compound; space group; case; functional; remark; M_tot per cell [μ_B]; max. atomic spin moment ms [μ_B]
cubic zirconium pyrovanadate; Pa-3; point defect La(Zr), substituted fraction x = 1/4; PBEsol; -; 0.982; 0.047
LiLa2FeO6; R-3; Cr substituting for Fe, 1 in 4; AM05; "not the ground state; doubtful: the moment doesn't fit the electron count, so bands are partly filled on this k-mesh"; 9.292; 2.204
PdNaPS4; Fmmm; neutral point defect P(S), simulation box of 28 atoms; TASK; -; 1.001; 0.317
Ga4P2AsSb; P2221; point defect Ge(P) (site 1 of 2), substituted fraction x = 1/8; PBEsol; doubtful; 0.155; 0.029
CrMo2S2Se4; P3m1; point defect Sb(Se) (site 2 of 4), substituted fraction x = 1/16; LDA; doubtful; 0.000; 0.000
Cd3Mg3S5Se; Pm; point defect Ag(Mg) (site 3 of 3), substituted fraction x = 1/6; r2SCAN; doubtful: the moment doesn't fit the electron count, so bands are partly filled on this k-mesh; 0.704; 0.159
Cu3PS2Se2; Pmn21; Bi substituting for Se (site 1 of 2), 1 in 8; TASK; -; 0.995; 0.297
In2LaCsI6; R3; point defect Cd(In) (site 1 of 2), 25% Cd-doped; optPBE-vdW; -; 1; 0.287